* GaAlB2P4 (Pm), -2.4% biaxial strain parallel to (100), zero out-of-plane strain: HSE06 min. optical phonon freq. at Γ (imag. as negative) 80.42 cm-1
* EuP2O4I (P4/mmm): MACE-MPA-0 (machine-learned potential) min. optical phonon freq. at Γ (imag. as negative) -443.2 cm-1
* AsSeBr (P21/m): rVV10 min. optical phonon freq. at Γ (imag. as negative) 62.58 cm-1
* HfNbGaC (P-3m1): PBEsol min. optical phonon freq. at Γ (imag. as negative) 66.82 cm-1, basal-plane ρe-ph at 300 K 34.84 uOhm cm, c-axis resistivity due to electron-phonon scattering at 300 K 35.28 uOhm cm, λ 0.295, electron mean free path λ (300 K) 8.350 nm
* anatase TiO2 (I41/amd), uniaxially strained by +1.6% along [001]: Buckingham (force field) min. optical phonon freq. at Γ (imag. as negative) 222.5 cm-1
* SrCuSeF (P4/nmm): r2SCAN min. optical phonon freq. at Γ (imag. as negative) 40.81 cm-1
* VTaP2 (P-3m1): r2SCAN min. optical phonon freq. at Γ (imag. as negative) 199.3 cm-1, basal-plane ρe-ph at 300 K 31.23 uOhm cm, c-axis resistivity due to electron-phonon scattering at 300 K 32.76 uOhm cm, λ 0.309, electron mean free path λ (300 K) 5.445 nm
* LaPt2Sn2 (I4/mmm): MACE-MPA-0 (machine-learned potential) min. optical phonon freq. at Γ (imag. as negative) 54.34 cm-1
* MgScSi2 (P4/mmm): r2SCAN min. optical phonon freq. at Γ (imag. as negative) 132.0 cm-1
* NaYRuH6 (F-43m): N12 min. optical phonon freq. at Γ (imag. as negative) 174.4 cm-1, average high-frequency dielectric constant 5.424, mean long-wavelength refractive index 2.329, birefringence (ne − no) 0.000
* HfSiCSn (P3m1): HSE06 min. optical phonon freq. at Γ (imag. as negative) 19.14 cm-1
* ZnRhF6 (R-3): SevenNet-0 (machine-learned potential) min. optical phonon freq. at Γ (imag. as negative) 102.9 cm-1
* CaTl2SnSe4 (I-42m): BEEF-vdW min. optical phonon freq. at Γ (imag. as negative) 21.13 cm-1
* SnCdSe2 (P-4m2): PET-OMat-S (machine-learned potential) min. optical phonon freq. at Γ (imag. as negative) -42.54 cm-1
* MgAgAl4 (C2/m), +0.8% (001) biaxial strain: PET-OMat-S (machine-learned potential) min. optical phonon freq. at Γ (imag. as negative) 76.66 cm-1
* RuPt (P4/nmm): PBEsol min. optical phonon freq. at Γ (imag. as negative) 94.89 cm-1, basal-plane ρe-ph at 300 K 7.332 uOhm cm, c-axis resistivity due to electron-phonon scattering at 300 K 13.94 uOhm cm, λ 0.438, electron mean free path λ (300 K) 7.723 nm
* Hg3AsClI2 (Pm): r2SCAN min. optical phonon freq. at Γ (imag. as negative) 21.05 cm-1
* Sc6Sn2SiTe3 (C2/m), under an applied pressure of 0.5 GPa: r2SCAN min. optical phonon freq. at Γ (imag. as negative) 76.02 cm-1
* NiSi (Pmmn), strained +2.25% in shear between [001] and [010]: r2SCAN min. optical phonon freq. at Γ (imag. as negative) 186.8 cm-1
* SiSTe (R-3m), +1.5% biaxial strain parallel to (0001), zero out-of-plane strain: HSE06+D3(BJ) min. optical phonon freq. at Γ (imag. as negative) 29.11 cm-1
* LaGa3Al (I4mm): MACE-MPA-0 (machine-learned potential) min. optical phonon freq. at Γ (imag. as negative) 33.79 cm-1
* NaNCO (R3m), at 2.5 GPa: PBEsol min. optical phonon freq. at Γ (imag. as negative) 140.0 cm-1
* HgInPTe (R3m): PET-MAD-S 1.6 (machine-learned potential) min. optical phonon freq. at Γ (imag. as negative) 31.98 cm-1
* LuTaSe4 (P2/c), uniaxially strained by -3% along [010]: r2SCAN min. optical phonon freq. at Γ (imag. as negative) 52.98 cm-1